First-principles data

rocksalt HfN; DFT-PBEsol; ΔH_f: -1.9 eV atom⁻¹ [experimental value: formation enthalpy -369.3 kJ/mol (298 K)]
L12-ordered CuPt3; DFT-PBE; ΔH_f: -0.1 eV atom⁻¹
TiW3 [Cmmm]; PET-OMat-S (machine-learned potential); ΔH_f: 0.0 eV atom⁻¹
B6Y [Pm-3m]; SCAN; ΔH_f: -0.4 eV atom⁻¹
BeLiP [P4/nmm]; DFT-PBEsol; ΔH_f: -0.6 eV atom⁻¹
Ag2Ga3 [P-3m1]; DFT-r2SCAN; ΔH_f: 0.1 eV atom⁻¹
InLuN3Sc [I4mm]; optB88-vdW (remark: doubtful: it includes the strain energy of another functional's geometry); ΔH_f: -1.4 eV atom⁻¹
Sc3AgN [Pm-3m]; DFT-r2SCAN; ΔH_f: -1.0 eV atom⁻¹
B6HfV2 [R-3m]; DFT-PBEsol; ΔH_f: -0.8 eV atom⁻¹
Zr2NbCN2 [P-3m1]; DFT-PBEsol; ΔH_f: -1.4 eV atom⁻¹
ordered ZnS0.5Se0.5 [P3m1]; revTPSS (remark: doubtful: it includes the strain energy of another functional's geometry); ΔH_f: -0.7 eV atom⁻¹
C2NbTa2V [P3m1]; DFT-r2SCAN; ΔH_f: -0.6 eV atom⁻¹
C2TaTi [P4/mmm]; DFT (LDA); ΔH_f: -0.9 eV atom⁻¹
GaInP2 [P3m1]; DFT-PBEsol; ΔH_f: -0.3 eV atom⁻¹
wurtzite AlN; DFT-PBE; ΔH_f: -1.4 eV atom⁻¹ [experimental value: formation enthalpy -318.6 kJ/mol, or -1.651 eV/atom (298 K)]
YAg2B2C [I4/mmm]; PET-OMat-S (machine-learned potential); ΔH_f: -0.1 eV atom⁻¹
β-cristobalite O2Si [I-42d]; DFT-PBEsol; ΔH_f: -2.9 eV atom⁻¹ [experimental value: O2Si (phase not stated): formation enthalpy -910.7 kJ/mol (298 K)]
TiZn3 [Fm-3m]; rev-vdW-DF2; ΔH_f: -0.1 eV atom⁻¹
Al2Ca3Si2 [Immm]; DFT-PBEsol; ΔH_f: -0.4 eV atom⁻¹
CuZr [P4/nmm]; DFT-PBEsol; ΔH_f: -0.1 eV atom⁻¹
TaNbMo [I4mm]; DFT-PBEsol; ΔH_f: -0.1 eV atom⁻¹
Ag2AuSb [P-3m1]; PBEsol+D3(BJ); ΔH_f: 0.1 eV atom⁻¹
hexagonal B2V; DFT-PBE; ΔH_f: -0.7 eV atom⁻¹ [experimental value: formation enthalpy -48.7 kcal/mol (298 K)]
SrAl2Ga2 [P-3m1]; DFT-PBE; ΔH_f: -0.2 eV atom⁻¹
ordered CdS0.5Se0.5 [P3m1]; DFT (LDA); ΔH_f: -0.6 eV atom⁻¹
CHfPTi [P3m1]; DFT (LDA) (remark: doubtful: it includes the strain energy of another functional's geometry); ΔH_f: -0.9 eV atom⁻¹
BMoW [P3m1]; DFT-PBE (remark: doubtful: it includes the strain energy of another functional's geometry); ΔH_f: -0.2 eV atom⁻¹
CMo2N2Nb [P3m1]; DFT-PBE; ΔH_f: -0.5 eV atom⁻¹
KLaTe2 [R-3m]; DFT-PBEsol; ΔH_f: -1.4 eV atom⁻¹
L12 Ga3Sc; PET-OMAD-S (machine-learned potential); ΔH_f: -0.6 eV atom⁻¹
AgZn2 [I4/mcm]; PW91 (remark: doubtful: it includes the strain energy of another functional's geometry); ΔH_f: 0.1 eV atom⁻¹
ordered AlP0.5Sb0.5 [P3m1]; revPBE (remark: doubtful: it includes the strain energy of another functional's geometry); ΔH_f: -0.3 eV atom⁻¹